Computed values

PBE0-D3(BJ)//ωB97X-D3(BJ) run on gas-phase dissociative ionization e⁻ + TiCpCl2 → TiCpCl⁺ + Cl + 2 e⁻ (remark: not checked against measurements) finished: thermochemical threshold energy at 0 K = 11.15 eV
harmonic transition-state theory on RPBE//rev-vdW-DF2 run on surface reaction Ti(HCl)(NH₂)_ads → Ti(NH₂)_ads + HCl_ads at the N/Ti-terminated (100) surface of TiN (remark: freeing the products takes more than this barrier; a reactant or product has no intact minimum) finished: log10 of the forward rate constant in s⁻¹ (200 °C) = 8.3, log10 of the forward rate constant in s⁻¹ (300 °C) = 9.1, log10 of the forward rate constant in s⁻¹ (400 °C) = 9.7
r2SCAN with semicore states run on a-InGaZnO (In:Ga:Zn = 2:1:1), O atom (bonded to 2 In and 2 Ga at 1.92 to 2.29 Å), quenched sample no. 7, free of defects (remark: such values missed their lab check; a learned potential made the glass) finished: quadrupole coupling C_Q of ¹⁷O = 2.07 MHz
r2SCAN+rVV10 run on slab model of the antipolar orthorhombic Pbca ZrO₂ (010) surface (free-standing, 6 cation layers), reference cell for hkl: 10.1 × 5.3 × 5.1 Å, adsorbate loading per face: 5 H₂O per 51 Å² (remark: not checked against measurements) finished: spacing between cation layers 1 and 2 (counted from the surface, mean of both faces) = 2.648 Å, spacing between cation layers 2 and 3 (counted from the surface, mean of both faces) = 2.631 Å, spacing between cation layers 3 and 4 (counted from the surface, mean of both faces) = 2.632 Å
RPBE run on bcc niobium, substitutional Sn atom (SnNb) (remark: the same calculation in PBEsol missed its lab check) finished: isotropic principal value of the elastic dipole (positive if it expands the crystal) = 3.2 eV
HSE06-D3(BJ)//r2SCAN+rVV10 run on amorphous SiO2 with 4.1 OH per nm², reaction O-H* + HfCp(OMe)3 → O-Hf(C5H5)(OMe)2* + MeOH (HfCp(OMe)3 = (cyclopentadienyl)trimethoxohafnium) at a full inhibitor layer of bis(dimethylamino)dimethylsilane (bound by SiMe2(NMe2)2 + H* → SiC4H12N* + C2H7N; 2.1 per nm²), less one molecule per cell,, 1.45 nm² cell (remark: not checked against measurements; one patch of a glass that a learned potential made; the reference layer relaxed to a lower form; the slab has a lower form) finished: transition-state energy (relative to the separated reactants) = -0.61 eV, activation barrier (from the adsorbed state) = 0.34 eV, shift of the transition-state energy by the inhibitor (inhibited less uninhibited surface, each at its best site) = 0.55 eV, reaction energy (from the separated reactants to the adsorbed products) = -0.91 eV, reaction energy (from the separated reactants to the separated products) = -0.68 eV
HSE06 run on Cu2O (Pn-3m), Ge on Cu's site finished: distance from the Ge atom to its nearest neighbour, O (charge +1) = 1.95 Å, displacement of the Ge atom from the lattice site (charge +1) = 0.66 Å, distance from the Ge atom to its nearest neighbour, O (charge -1) = 1.73 Å, displacement of the Ge atom from the lattice site (charge -1) = 0.49 Å
optB88-vdW//r2SCAN+rVV10 run on bare W(110) surface, reaction HfCp2Me2 → C12H15Hf* + H* (by C-H scission; HfCp2Me2 = bis(cyclopentadienyl)dimethylhafnium), cell footprint 1.13 nm² (remark: r2SCAN+rVV10 missed its lab check on barriers; a higher saddle may lie on the way; a lower path may exist; the adsorbed molecule has a nearly broken bond) finished: activation barrier (from the adsorbed state) = 2.30 eV